First-principles data

W12SiB6 (Im-3) / r²SCAN / optical absorption per unit volume of a small spherical particle in water between 400 and 700 nm 10 μm²/μm³ / optical absorption per unit volume of a small spherical particle in water between 700 and 1350 nm 4.1 μm²/μm³
LaNi2AsP (P4/nmm) / r²SCAN / interband imaginary permittivity ε″ at 0.5 eV 72 / interband imaginary permittivity ε″ at 0.75 eV 41 / interband imaginary permittivity ε″ at 1 eV 21 / interband imaginary permittivity ε″ at 1.25 eV 19 / interband imaginary permittivity ε″ at 1.5 eV 16 / interband imaginary permittivity ε″ at 2 eV 14
Sr5Cu2N4 (P4/ncc) / r2SCAN shifted to the HSE06 gap / refractive index at 589 nm (E ⊥ c) 2.29 / refractive index at 589 nm for light polarized along c 3.22
LaMnAs2 (P4/nmm) / r²SCAN / net magnetization 0.00 μ_B/atom
Bi2TiO5 (Pnma) / r²SCAN / effective mass of electrons 1.30 m_e
La2NiN (Cmcm) / r²SCAN / N 2p orbital occupancy per atom 3.9 / barycentre of the filled part of the N 2p band referenced to the Fermi energy -2.72 eV
NaYbSe2 (P63/mmc) / r2SCAN+rVV10 / ΔE_f -1.75 eV per atom
La6NTe5 (C2/m) / r2SCAN+rVV10 / average QTAIM atomic volume of La 24.4 Å^3 / average QTAIM atomic volume of N 19.5 Å^3 / average QTAIM atomic volume of Te 41.0 Å^3
C12H8Ag2FeN8 (C2/c) / r2SCAN+rVV10 / ΔE_f 0.13 eV per atom
Tm2Co3Ga9 (Cmcm) / r²SCAN / mean net atomic charge of Tm from Bader analysis 1.52 e / mean net atomic charge of Co from Bader analysis -0.57 e / mean net atomic charge of Ga from Bader analysis -0.15 e
Mn4Fe3Al (Immm) / r²SCAN (remark: metallic, and in good metals electrons carry most of the heat) / B/G 1.59 / P-wave velocity V_P 5.53 km/s / transverse sound velocity 3.23 km/s / average sound velocity 3.59 km/s / Debye temperature θ_D 457 K / minimum lattice thermal conductivity 1.2 W/m·K
SrCuNb2O6F (I-4m2) / r²SCAN / mean net atomic charge of Sr from Bader analysis 1.68 e / mean net atomic charge of Cu from Bader analysis 0.84 e / mean net atomic charge of Nb from Bader analysis 2.81 e / mean net atomic charge of O from Bader analysis -1.21 e / mean net atomic charge of F from Bader analysis -0.86 e
MnFeTi2O6 (P1) / r2SCAN+U shifted to the HSE06 gap / refractive index at 589 nm approximately along c* 2.35 / refractive index at 589 nm in a direction 29° from the b axis 2.49 / principal refractive index at 589 nm (3° from a) 2.50
FeAlO(PO4) (P2_1/c) / HSE06 / calculated direct band gap 3.96 eV
Ni8Sb (I4/mmm) / r²SCAN / CIE L* 84 / colour parameter a* -1 / CIELAB b* 5 / C* 5
C6H14ClEuN10O7 (P-1) / r2SCAN+rVV10 / hole effective mass at 9° from the c axis 16 m_e / valence-band hole effective mass at an angle of 6° to a 20 m_e